Calculations on Ta₂B(001) deposited on Sb₂Se₃(100) with r2SCAN+rVV10 (remark: this method failed a lab check: work of separation) yield a work per unit area to separate the interface into two free surfaces of 2.47 J m⁻².

Calculations on Fm-3m Pt(111) on P6422 TaSi2(0001) with r2SCAN+rVV10 yield a work per unit area to separate the interface into two free surfaces of 5.31 J m⁻², a shortest nearest-neighbour distance across the interface of 2.33 angstrom and a contact potential difference Φ(Pt) − Φ(TaSi₂) of 1.62 eV.

With r2SCAN+rVV10, we obtain for NdCd(100) deposited on cubic TaN(100) a work per unit area to separate the interface into two free surfaces of 2.18 J m⁻², a shortest nearest-neighbour distance across the interface of 2.41 angstrom and a contact potential difference Φ(NdCd) − Φ(TaN) of -0.240 eV.

With r2SCAN+rVV10, we obtain for Fd-3m LaRh2(100) on Pnma MoO3(100) (remark: this method failed a lab check: work of separation) a work per unit area to separate the interface into two free surfaces of 2.72 J m⁻².

With r2SCAN+rVV10, we obtain for ErMg(100) deposited on Y₃Al₅O₁₂(100) (remark: this method failed a lab check: work of separation) a work per unit area to separate the interface into two free surfaces of 2.18 J m⁻².

With r2SCAN+rVV10, we obtain for Ca₄Sb₂O(001) deposited on SrO(100) a work per unit area to separate the interface into two free surfaces of 0.567 J m⁻², a shortest nearest-neighbour distance across the interface of 2.36 angstrom and a dipole-induced potential shift at the interface of 2.44 eV.

Calculations on Ca(111) deposited on Zn₃Mo₂O₉(001) with r2SCAN+rVV10 (remark: this method failed a lab check: work of separation) yield a work per unit area to separate the interface into two free surfaces of 2.96 J m⁻².

Calculations on AlAs(100) deposited on BaO(100), fit 2 with r2SCAN+rVV10 yield a work per unit area to separate the interface into two free surfaces of 1.58 J m⁻², a shortest nearest-neighbour distance across the interface of 1.78 angstrom and a dipole-induced potential shift at the interface of 3.63 eV.

With r2SCAN+rVV10, we obtain for Co₂FeAl(111) deposited on Au(100), fit 4 a work per unit area to separate the interface into two free surfaces of 3.30 J m⁻², a shortest nearest-neighbour distance across the interface of 2.50 angstrom and a contact potential difference Φ(Co₂FeAl) − Φ(Au) of -1.06 eV.

With r2SCAN+rVV10, we obtain for Y₂SiO₅(10-1) deposited on BaZnOS(110) a work per unit area to separate the interface into two free surfaces of 1.67 J m⁻², a shortest nearest-neighbour distance across the interface of 1.95 angstrom and a dipole-induced potential shift at the interface of 1.48 eV.

Calculations on P-42m AgIn5Se8(001) on F-43m ZnSe(100), fit 2 with r2SCAN+rVV10 yield a work per unit area to separate the interface into two free surfaces of 0.711 J m⁻², a shortest nearest-neighbour distance across the interface of 2.56 angstrom and a dipole-induced potential shift at the interface of -1.09 eV.

With r2SCAN+rVV10, we obtain for Al(111) deposited on Ti₅Si₄(001) a work per unit area to separate the interface into two free surfaces of 2.82 J m⁻², a shortest nearest-neighbour distance across the interface of 2.46 angstrom and a contact potential difference Φ(Al) − Φ(Ti₅Si₄) of -0.00648 eV.

In the lab, Cu on ZrO2 shows a work of adhesion of 0.65 J/m² (liquid metal). With r2SCAN+rVV10, we obtain for Cu(111) on ZrO2(101) (tetragonal zirconia structure) (remark: this method failed a lab check: a work of adhesion's change between two substrates) a reversible work per unit area to separate the interface into two free surfaces of 0.930 J m⁻², an effective work of adhesion min(W_sep, 2γ_metal) of 0.930 J m⁻² and an angle of contact of 120 deg.

Calculations on I4/mmm TiAl3(001) on Fm-3m MgO(100) with r2SCAN+rVV10 (remark: this method failed a lab check: work of separation) yield a work per unit area to separate the interface into two free surfaces of 0.776 J m⁻².

With r2SCAN+rVV10, we obtain for trigonal Pr₂O₃(0001) deposited on Ca₄As₂O(001) a work per unit area to separate the interface into two free surfaces of 0.934 J m⁻², a shortest nearest-neighbour distance across the interface of 2.24 angstrom and a dipole-induced potential shift at the interface of 0.205 eV.

Calculations on tetragonal GeO₂(110) deposited on InGaSb₂(100) [zincblende (110)] with r2SCAN+rVV10 yield a work per unit area to separate the interface into two free surfaces of 1.07 J m⁻², a shortest nearest-neighbour distance across the interface of 1.95 angstrom and a dipole-induced potential shift at the interface of 1.40 eV.

Calculations on Xe(100) deposited on BeO₂H₂(011) with r2SCAN+rVV10 yield a work per unit area to separate the interface into two free surfaces of 0.149 J m⁻², a shortest nearest-neighbour distance across the interface of 2.90 angstrom and a dipole-induced potential shift at the interface of -0.132 eV.

Calculations on Ta(110) deposited on BaZnOS(010) with r2SCAN+rVV10 (remark: this method failed a lab check: work of separation) yield a work per unit area to separate the interface into two free surfaces of 1.68 J m⁻².

With r2SCAN+rVV10, we obtain for Pmmn RuB2(110) on P63mc GaN(11-20) (remark: this method failed a lab check: work of separation) a work per unit area to separate the interface into two free surfaces of 2.39 J m⁻².

Calculations on F-43m InSb(111)B on P63/mmc MoTe2(0001), fit 2 with r2SCAN+rVV10 yield a work per unit area to separate the interface into two free surfaces of 0.300 J m⁻², a shortest nearest-neighbour distance across the interface of 3.30 angstrom and a dipole-induced potential shift at the interface of 0.209 eV.

With r2SCAN+rVV10, we obtain for P-6m2 WC(10-10) on F-43m AlSb(110) (remark: this method failed a lab check: work of separation) a work per unit area to separate the interface into two free surfaces of 1.64 J m⁻².

Calculations on Pt(111) deposited on Tc(10-11), fit 3 with r2SCAN+rVV10 yield a work per unit area to separate the interface into two free surfaces of 5.95 J m⁻², a shortest nearest-neighbour distance across the interface of 2.68 angstrom and a contact potential difference Φ(Pt) − Φ(Tc) of 1.03 eV.

Calculations on Pnnm FeSe2(001) on R-3m Sr3V2O8(0001) with r2SCAN+rVV10 yield a work per unit area to separate the interface into two free surfaces of 0.649 J m⁻², a shortest nearest-neighbour distance across the interface of 2.04 angstrom and a dipole-induced potential shift at the interface of 3.16 eV.

Calculations on I-42m Cu2ZnGeS4(001) on Pnma Sb2S3(100) with r2SCAN+rVV10 yield a work per unit area to separate the interface into two free surfaces of 0.361 J m⁻², a shortest nearest-neighbour distance across the interface of 2.24 angstrom and a dipole-induced potential shift at the interface of 0.512 eV.

Calculations on P63/mmc Pm(0001) on I4/mmm Ca4P2O(001) with r2SCAN+rVV10 (remark: this method failed a lab check: work of separation) yield a work per unit area to separate the interface into two free surfaces of 1.17 J m⁻².

With r2SCAN+rVV10, we obtain for Sr₂B₂O₅(001) deposited on CaF₂(110) a work per unit area to separate the interface into two free surfaces of 1.58 J m⁻², a shortest nearest-neighbour distance across the interface of 2.25 angstrom and a dipole-induced potential shift at the interface of 0.294 eV.

With r2SCAN+rVV10, we obtain for Sn(110) deposited on TaB₂(0001), fit 3 a work per unit area to separate the interface into two free surfaces of 3.10 J m⁻², a shortest nearest-neighbour distance across the interface of 2.81 angstrom and a contact potential difference Φ(Sn) − Φ(TaB₂) of -0.347 eV.

With r2SCAN+rVV10, we obtain for Fe(110) deposited on Al(111) a work per unit area to separate the interface into two free surfaces of 3.70 J m⁻², a shortest nearest-neighbour distance across the interface of 2.39 angstrom and a contact potential difference Φ(Fe) − Φ(Al) of 0.918 eV.

With r2SCAN+rVV10, we obtain for I4/mmm Ba2HfS4(101) on R-3m Ca2PI(0001) a work per unit area to separate the interface into two free surfaces of 0.459 J m⁻², a shortest nearest-neighbour distance across the interface of 2.85 angstrom and a dipole-induced potential shift at the interface of -0.701 eV.

Calculations on R-3m CuAlO2(01-12) on P63/mmc InGaO3(11-20) with r2SCAN+rVV10 yield a work per unit area to separate the interface into two free surfaces of 1.17 J m⁻², a shortest nearest-neighbour distance across the interface of 1.93 angstrom and a dipole-induced potential shift at the interface of 0.719 eV.

Calculations on P213 CoSi(111) on P42/mnm Ti2N(210) with r2SCAN+rVV10 yield a work per unit area to separate the interface into two free surfaces of 4.29 J m⁻², a shortest nearest-neighbour distance across the interface of 1.93 angstrom and a contact potential difference Φ(CoSi) − Φ(Ti₂N) of 0.847 eV.

Calculations on C2/m Ni3Sn4(100) on Fm-3m NiSi2(111) with r2SCAN+rVV10 yield a work per unit area to separate the interface into two free surfaces of 2.20 J m⁻², a shortest nearest-neighbour distance across the interface of 2.27 angstrom and a contact potential difference Φ(Ni₃Sn₄) − Φ(NiSi₂) of -0.149 eV.